Calculated properties

| crystal | space group | method | magnetization M [μB/atom] |
|---|---|---|---|
| Cu3TiCl2F6 | C2/m, No. 12 | r²SCAN+U | 0.08 |